Computed values

Ti3CN2 in Immm, No. 71, (010)-oriented surface; DFT-r2SCAN (remark: on (010), N next to Ti, H to C and Ti); E_a(NH3* dissociation, r2SCAN) 1.03 eV; r2SCAN NH3(g) dissociative chemisorption barrier 0.31 eV; energy of the NH3 dissociation transition state with the r2SCAN functional 0.31 eV
Ba4SrAu2O8 in I4/mmm, No. 139; DFT-HSE06; theoretical bandgap 2.79 eV
PtIn7As8S32 in C2, No. 5; DFT-HSE06; theoretical bandgap 1.28 eV
BaCe2EuO6 in Pmc21, No. 26; HSE06 (on a learned potential's structures, which DFT didn't relax again where its forces were small, with any size correction from that potential's own relaxations, and in HSE06's lattice) (remark: here with no correction for the supercell's size); E_m (Cu_i, lowest-barrier path, HSE06) 0.881 eV
Zr5MnSb2 in I4/mcm, (110) surface, slab: large; DFT-r2SCAN; E_ad of F using r²SCAN -2.577 eV
TiCo5 in Cmmm, No. 65; DFT-r2SCAN; mass density 8.31 g/cc; E_compound − E_competing phases 39 meV/atom; energy of cohesion 4.82 eV/atom; N(E_F) 0.64 per eV per atom
Cs2Hg3Se4 in Ibam; r2SCAN+rVV10, with faces that a learned potential relaxed and DFT didn't; E_form of a 5 nm particle from MLFF-relaxed slabs not re-relaxed in DFT -0.676 eV/atom
Li12Fe4NbO3(HPO4)3(PO4)4(OH) in P1; r2SCAN+U; bulk modulus B 74 GPa